Computed values

Calculations on an isolated sheet of MoSe2 (molybdenum(IV) selenide) (+1% uniaxial strain along the shortest lattice vector) with GFN1-xTB (tight binding) yield a strain energy per atom of 0.740 meV atom⁻¹ and a 2D uniaxial stress σ (positive in tension) of 0.719 N/m.

With PBE, we obtain for Pt3Cu3Al2 in R-3m, no. 166 a ρ_calc of 11.63 g/cm^3, an avg. NN distance r_NN of 2.529 Å, an a-axis length of 4.248 Å, a unit-cell edge length c of 22.75 Å and a Pt-site bond distance averaged over the first neighbor shell of 2.884 Å.

Calculations on ordered PbZr0.5Ti0.5O3 in P4mm, no. 99 (+0.75% [100] uniaxial strain) with PBEsol (remark: doubtful) yield a direction-averaged hole mass m_h (harmonic mean) of 0.503 m₀.

With LDA, we obtain for ordered Sn0.5Ge0.25Si0.25 in P3m1, no. 156 (-0.75% isotropic strain within the (0001) plane) a strain energy per atom of 1.417 meV atom⁻¹ and a ⟨σ_∥⟩ (tension positive) of -1.147 GPa.